Calculated properties

amorphous SiO2 surface carrying 4.1 × 10¹⁴ OH/cm², band of the antisymmetric deformation of CH3 bonded to C (mixed with the scissor of CH2 bonded to two C; 2 modes per cell) at the reacting site after the step O-H* + O-Si(nPr)Cl2* → (O)2Si(nPr)Cl* + HCl (earlier: Si(nPr)Cl3 binds at O-H and loses Cl as HCl), 1.5 nm² per periodic cell by GGA-PBEsol (remark: not checked against measurements; one small patch, and a learned potential made the glass; the product may have lower forms) → out-of-plane IR intensity per cell 3.9 km/mol
clean Si(100)-p(2×2) with buckled dimers, band of the symmetric N-C stretch of CH3 bonded to N (mixed with the rock of CH3 bonded to N; the higher in wavenumber of 2 such; 2 modes per cell) at the reacting site after the step HfCp(NMe2)3 → Hf(C5H5)(NMe2)2* + NMe2*, 1.2 nm² per periodic cell by GGA-PBEsol (remark: not checked against measurements; the product may have lower forms) → out-of-plane IR intensity per cell 30 km/mol
hydroxylated (001) surface of monoclinic HfO2 with 7.6 bridging OH groups per nm², band of the Mo-O stretch of O bonded to Hf and Mo (one mode per cell) at the reacting site after the step O-H* + O-MoO2Cl* → (O)2MoO2* + HCl (earlier: MoO2Cl2 binds at O-H and loses Cl as HCl), 1.1 nm² per periodic cell by GGA-PBEsol (remark: not checked against measurements; the product may have lower forms) → out-of-plane IR intensity per cell 13 km/mol
β-Si3N4(10-10) with 4.5 NH2/nm² and 4.5 NH/nm², band of the symmetric C-H stretch of CH3 bonded to N (the higher in wavenumber of 2 such; 3 modes per cell) at the reacting site after the step N-H* + Hf(NMe2)4 → N-Hf(NMe2)3* + HNMe2, 1.3 nm² per periodic cell by r2SCAN+rVV10 (remark: not checked against measurements; the product may have lower forms) → out-of-plane IR intensity per cell 180 km/mol
amorphous InGaZnO4 surface carrying 6.9 × 10¹⁴ OH/cm², band of the W-F stretch of F bonded to W (the highest in wavenumber of 3 such; one mode per cell) at the reacting site before the step O-WF5* + H2O → O-WF4(OH)* + HF (earlier: WF6 binds at O-H and loses F as HF), 1.2 nm² per periodic cell by r2SCAN+rVV10 (remark: not checked against measurements; one small patch, and a learned potential made the glass) → out-of-plane IR intensity per cell 71 km/mol
Ir(111), with a quarter layer of O in fcc hollows (2×2), band of the O-H stretch of weakly hydrogen-bonded OH bonded to two Ir (one mode per cell) at the reacting site after the step Ru(EtCp)2 → C14H17Ru* + H* (Ru(EtCp)2 dissociates at a C-H bond of an ethyl's CH3), 1.0 nm² cell by rev-vdW-DF2 (remark: not checked against measurements; the product may have lower forms) → out-of-plane IR intensity per cell 4.5 km/mol
GaAs(110), with one OH on each top Ga and one H on each top As, band of the antisymmetric C-H stretch of CH3 bonded to Si (6 modes per cell) at the reacting site after the step O-H* + SiMe3(NMe2) → O-SiMe3* + HNMe2, 1.4 nm² cell by GGA-PBEsol (remark: not checked against measurements; the product may have lower forms) → out-of-plane IR intensity per cell 17 km/mol
pristine Ru(0001) slab, band of the C-C stretch of CH bonded to two C and Ru (mixed with the bend of CH bonded to two C and Ru; the 4th highest in wavenumber of 4 such; one mode per cell) at the reacting site after the step C5H5* → C5H4* + H* (earlier: Cp is adsorbed alone), 1.0 nm² per periodic cell by GGA-PBEsol (remark: not checked against measurements; the product may have lower forms) → out-of-plane IR intensity per cell 0.0 km/mol
pristine Rh(111) slab, band of the C-C stretch of CH bonded to two C and Rh (mixed with the bend of CH bonded to two C and Rh; skeletal bend at CH bonded to two C and Rh; the 3rd highest in wavenumber of 3 such; one mode per cell) at the reacting site after the step RuCp2 → Ru(C5H5)* + C5H5*, 1.0 nm² per periodic cell by r2SCAN+rVV10 (remark: not checked against measurements; the product may have lower forms) → out-of-plane IR intensity per cell 0.1 km/mol
AlN(10-10) with NH2 and H coadsorbed one per site on all first-layer Al and N atoms respectively, band of the symmetric Hf-N stretch of NH2 bonded to Hf (one mode per cell) at the reacting site after the step N-H* + N-Hf(NH2)3* → (N)2Hf(NH2)2* + NH3 (earlier: HfCl4 binds at N-H and loses Cl as HCl, then NH3 replaces the grafted group's Cl with NH2, releasing HCl (three times)), 0.9 nm² per periodic cell by rev-vdW-DF2 (remark: not checked against measurements; the product may have lower forms; less sure, as it couples to atoms that were held) → out-of-plane IR intensity per cell 35 km/mol
Ge(100)-(2×1), with one OH and one H on each dimer, and every OH on the same side of the row, band of the O-H stretch of OH bonded to Ge (3 modes per cell) at the reacting site before the step O-H* + Hf(NEtMe)4 → O-Hf(NEtMe)3* + HNEtMe, 1.3 nm² cell by r2SCAN+rVV10 (remark: not checked against measurements) → out-of-plane IR intensity per cell 51 km/mol
bare In2O3(111) (bixbyite, Ia-3), band of the Hf-Cl stretch of Cl bonded to Hf (the lower in wavenumber of 2 such; one mode per cell) at the reacting site after the step HfCl4 → HfCl3* + Cl*, 1.8 nm² per periodic cell by GGA-PBEsol (remark: not checked against measurements; the product may have lower forms) → out-of-plane IR intensity per cell 21 km/mol